PBEsol gives the neutral He interstitial in cotunnite-type CaH2 (24-atom cell, Ca-rich) a formation energy of 1.41 eV. r²SCAN predicts that Zn substituting for Al in Sr3ZrAl2O9 [P-3m1] (1 in 4) has a lattice constant a of 5.540 Å, a lattice constant c of 6.880 Å, a mean distance from the doped site to its 6 nearest neighbours of 1.991 Å and a change in volume per atom of 1.788 %.